Simulation summary

Formula; Space group; Method; Remark; Result
SnS; Cmcm; r2SCAN with spin–orbit coupling; The undoped crystal's own electrons and holes change the coefficient by 10 μV/K or more up to 10¹⁹ per cm³ at 900 K, and the second set's often at heavier doping and lower temperature too. Those values hang on the gap, and on giving electrons and holes the same relaxation time. r2SCAN usually makes a gap too narrow. HSE06 gives these bands a gap of 1.31 eV; "thermopower S (undoped, T = 600 K) -406 μV/K; thermopower S (undoped, T = 900 K) -277 μV/K"
TaCoSi; Pnma; HSE06 with spin–orbit coupling; -; "Seebeck tensor component S_cc at 300 K without doping 10 μV/K; Seebeck tensor component S_cc at 600 K without doping 10 μV/K; Seebeck tensor component S_cc at 900 K without doping 8 μV/K"
Tl3SbS3; R3m; r2SCAN with spin–orbit coupling; The undoped crystal's own electrons and holes change the coefficient by 10 μV/K or more up to 10¹⁸ per cm³ at 900 K, and the second set's often at heavier doping and lower temperature too. Those values hang on the gap, and on giving electrons and holes the same relaxation time. r2SCAN usually makes a gap too narrow. HSE06 gives these bands a gap of 1.58 eV; "intrinsic S_aa(900 K) -336 μV/K; Seebeck tensor component S_cc at 900 K without doping -387 μV/K"
CaSc2Se4; P2/m; r2SCAN with spin–orbit coupling; The undoped crystal's own electrons and holes change the coefficient by 10 μV/K or more up to 10¹⁸ per cm³ at 900 K, and the second set's often at heavier doping and lower temperature too. Those values hang on the gap, and on giving electrons and holes the same relaxation time. r2SCAN usually makes a gap too narrow. HSE06 gives these bands a gap of 1.42 eV; "thermopower S (undoped, T = 600 K) -44 μV/K; thermopower S (undoped, T = 900 K) -81 μV/K"